Simulation summary

Formula; System; Theory; Remark; Energy barrier for the domain wall to step through the defect in the easier direction [eV]; Ea for the wall step through the defect, harder direction [eV]; Overall activation energy for the domain wall to cross the defect, easier direction [eV]; Overall energy barrier for the domain wall to pass the defect, harder direction [eV]
substitutional Ge on the Al site at the 180° domain wall lying in the (10-10) plane of wurtzite AlN; zigzag inversion domain boundary (IDB*), charge state q = +1, one defect per 185 Å² of wall, planar wall motion; PBEsol on r2SCAN+rVV10 geometries; "not checked against measurements; uncorrected for its images' field, which can attract the wall"; 5.607; 5.730; 5.713; 5.730